{"compound": "CuPd", "space_group": "P3m1", "system": "on the lattice of RhPd", "method": "HSE06", "density of states within about 0.2 eV of the Fermi level [states/eV per atom]": 0.419, "mean Fermi velocity [10⁵ m/s]": 7.440}
{"compound": "triclinic AgCuVSO3", "space_group": "P1, #1", "method": "PBEsol", "density of states within about 0.2 eV of the Fermi level [states/eV per atom]": 0.427}